DFT results

harmonic transition-state theory on r2SCAN+rVV10//rev-vdW-DF2 gives O₂ dissociation (O₂* → 2 O*) on Rh(111) with 6.0 preadsorbed CO per nm² (1.01 nm² surface supercell) (remark: the same calculation in rev-vdW-DF2 missed its lab check on clean surfaces' barriers; the slab's lower magnetic state isn't used) a log10 k_fwd (s⁻¹) at 200 °C of 10.6, a log10 k_fwd (s⁻¹) at 300 °C of 11.0, a log10 k_fwd (s⁻¹) at 400 °C of 11.3 and a log10(k_rev/s⁻¹) at 300 °C, per site at unit coverages of -9.9.
harmonic transition-state theory on optB88-vdW//rev-vdW-DF2 gives CC(O)CHC(CF₂)O* dissociation into CHC(CF₂)O* and CCO* on Cu(111) (remark: the same calculation in rev-vdW-DF2 missed its lab check on barriers; a lower path, on which other bonds change too, may exist) a log10 k_fwd (s⁻¹) at 200 °C of 5.2, a log10 k_fwd (s⁻¹) at 300 °C of 6.7, a log10 k_fwd (s⁻¹) at 400 °C of 7.7 and a log10(k_rev/s⁻¹) at 300 °C, per site at unit coverages of 3.2.
harmonic transition-state theory on r2SCAN+rVV10//rev-vdW-DF2 predicts that the reaction CNH* → NH* + C* on Si-terminated hexagonal MoSi2(10-11) (remark: the same calculation in rev-vdW-DF2 missed its lab check on barriers) has a log10 k_fwd (s⁻¹) at 200 °C of -2.4, a log10 k_fwd (s⁻¹) at 300 °C of 0.4, a log10 k_fwd (s⁻¹) at 400 °C of 2.3 and a log10(k_rev/s⁻¹) at 300 °C, per site at unit coverages of -5.5.
harmonic transition-state theory on optB88-vdW//rev-vdW-DF2 gives the reaction CoCl2* + Zn* → CoCl* + ZnCl* on Co(0001) (remark: the same calculation in rev-vdW-DF2 missed its lab check on barriers; the saddle is only one stage's, and another may be higher; DFT didn't follow the whole path; the saddle is mainly another motion than the bond's breaking) a 200 °C forward rate constant per site at unit coverages, log10(k/s⁻¹) of 8.8, a 300 °C forward rate constant per site at unit coverages, log10(k/s⁻¹) of 9.5, a 400 °C forward rate constant per site at unit coverages, log10(k/s⁻¹) of 10.0 and a log10(k_rev/s⁻¹) at 300 °C, per site at unit coverages of 11.5.
harmonic transition-state theory on RPBE//rev-vdW-DF2 predicts that CHCCHCHCHC* dissociation into CCHCHCHC* and CH* on Ir(111) has a log10 k_fwd (s⁻¹) at 200 °C of 6.8, a log10 k_fwd (s⁻¹) at 300 °C of 8.1, a log10 k_fwd (s⁻¹) at 400 °C of 9.0 and a log10(k_rev/s⁻¹) at 300 °C, per site at unit coverages of 1.0.
harmonic transition-state theory on r2SCAN+rVV10//rev-vdW-DF2 gives TiBr₃* → TiBr₂* + Br* on C49 TiSi₂(021) (Si-terminated, a < c < b setting) (remark: the same calculation in rev-vdW-DF2 missed its lab check on barriers; the surface itself rearranges) a log10 k_fwd (s⁻¹) at 200 °C of 6.8, a log10 k_fwd (s⁻¹) at 300 °C of 7.9 and a log10 k_fwd (s⁻¹) at 400 °C of 8.7.
harmonic transition-state theory on r2SCAN+rVV10//rev-vdW-DF2 predicts that the reaction CHNH* → CNH* + H* on Si-terminated ZrSi2(021) (axes c < a < b) (remark: the same calculation in rev-vdW-DF2 missed its lab check on barriers) has a log10 k_fwd (s⁻¹) at 200 °C of 2.8, a log10 k_fwd (s⁻¹) at 300 °C of 4.5, a log10 k_fwd (s⁻¹) at 400 °C of 5.7 and a log10(k_rev/s⁻¹) at 300 °C, per site at unit coverages of 5.9.
harmonic transition-state theory on optB88-vdW//rev-vdW-DF2 gives the reaction Ti(CH3CH(CH3)O)* → Ti* + CH3CH(CH3)O* on Al-terminated γ-TiAl(110) (remark: the same calculation in rev-vdW-DF2 missed its lab check on barriers) a log10 k_fwd (s⁻¹) at 200 °C of 1.7, a log10 k_fwd (s⁻¹) at 300 °C of 3.7, a log10 k_fwd (s⁻¹) at 400 °C of 5.0 and a log10(k_rev/s⁻¹) at 300 °C, per site at unit coverages of 9.2.
harmonic transition-state theory on rev-vdW-DF2 predicts that the reaction Mo(PhEt)* + O* → Mo(cyclo[C(CHCH3)CHCHCHCHCH])* + OH* on Mo(321) (PhEt: ethylbenzene) (remark: this method missed its lab check on barriers) has a 200 °C forward rate constant per site at unit coverages, log10(k/s⁻¹) of -4.0, a 300 °C forward rate constant per site at unit coverages, log10(k/s⁻¹) of -1.0, a 400 °C forward rate constant per site at unit coverages, log10(k/s⁻¹) of 1.1 and a log10(k_rev/s⁻¹) at 300 °C, per site at unit coverages of 1.0.
harmonic transition-state theory on r2SCAN+rVV10//rev-vdW-DF2 gives the reaction Ru(cymene)* → Ru* + cymene* on Ru(10-11) (cymene: p-cymene) (remark: the same calculation in rev-vdW-DF2 missed its lab check on barriers; the path may rise further; only an estimate, as no saddle converged) a log10 k_fwd (s⁻¹) at 200 °C of 1.4, a log10 k_fwd (s⁻¹) at 300 °C of 3.5, a log10 k_fwd (s⁻¹) at 400 °C of 4.9 and a log10(k_rev/s⁻¹) at 300 °C, per site at unit coverages of 0.2.
harmonic transition-state theory on r2SCAN+rVV10//rev-vdW-DF2 predicts that the reaction Ir(EtCp)(cod)* → Ir(cyclo[C(CHCH3)CHCHCHCH])(cod)* + H* on Si-terminated IrSi(011) (axes b < a < c) (cod: 1,5-cyclooctadiene) (remark: the same calculation in rev-vdW-DF2 missed its lab check on barriers; the barrier may be too low, as DFT didn't follow the whole path; the barrier may be far too high, as the path may not begin at the reactant's lowest pose) has a log10 k_fwd (s⁻¹) at 200 °C of 3.1, a log10 k_fwd (s⁻¹) at 300 °C of 4.8, a log10 k_fwd (s⁻¹) at 400 °C of 6.1, a log10(k_rev/s⁻¹) at 300 °C, per site at unit coverages of -9.6 and a log10 of the reaction probability per gas-surface collision at 300 °C of -0.2.
harmonic transition-state theory on RPBE//rev-vdW-DF2 predicts that W(CO)₅* dissociation into W(CO)₄* and CO* on W(110) has a log10 k_fwd (s⁻¹) at 200 °C of 12.0, a log10 k_fwd (s⁻¹) at 300 °C of 12.1, a log10 k_fwd (s⁻¹) at 400 °C of 12.2 and a log10(k_rev/s⁻¹) at 300 °C, per site at unit coverages of 11.3.
harmonic transition-state theory on rev-vdW-DF2 predicts that Al(N(CH₃)₂)_ads + H_ads → Al_ads + HN(CH₃)₂_ads on a CoAl(110) slab with a mixed Al/Co top layer (remark: this method missed its lab check on barriers; the saddle is only one stage's, and another may be higher; DFT didn't follow the whole path) has a 200 °C forward rate constant per site at unit coverages, log10(k/s⁻¹) of -5.4, a 300 °C forward rate constant per site at unit coverages, log10(k/s⁻¹) of -2.3, a 400 °C forward rate constant per site at unit coverages, log10(k/s⁻¹) of -0.1 and a log10(k_rev/s⁻¹) at 300 °C, per site at unit coverages of 9.1.
harmonic transition-state theory on rev-vdW-DF2 gives CH₃C(O)CHC(CH₂)O(a) → CH₃CCHC(CH₂)O(a) + O(a) on CoSi(100)-Co/Si (remark: this method missed its lab check on barriers) a log10 k_fwd (s⁻¹) at 200 °C of -0.7, a log10 k_fwd (s⁻¹) at 300 °C of 1.7, a log10 k_fwd (s⁻¹) at 400 °C of 3.4 and a log10(k_rev/s⁻¹) at 300 °C, per site at unit coverages of 2.0.
harmonic transition-state theory on r2SCAN+rVV10//rev-vdW-DF2 predicts that the decomposition CHC* → C2* + H* over Ni-terminated δ-Ni₂Si(100), indexed with b < a < c (remark: the same calculation in rev-vdW-DF2 missed its lab check on barriers) has a log10 k_fwd (s⁻¹) at 200 °C of 4.9, a log10 k_fwd (s⁻¹) at 300 °C of 6.2, a log10 k_fwd (s⁻¹) at 400 °C of 7.1 and a log10(k_rev/s⁻¹) at 300 °C, per site at unit coverages of 8.4.
harmonic transition-state theory on rev-vdW-DF2 gives the formation of Ti(CH₃C(CH₂)CH₃)I3* and H* from Ti(CH₃CH(CH₂)CH₃)I3* on the Al-terminated (110) facet of Al₃Ti (remark: this method missed its lab check on barriers; further bonds break past the saddle) a log10 k_fwd (s⁻¹) at 200 °C of 3.0, a log10 k_fwd (s⁻¹) at 300 °C of 4.8, a log10 k_fwd (s⁻¹) at 400 °C of 6.1 and a log10(k_rev/s⁻¹) at 300 °C, per site at unit coverages of 7.9.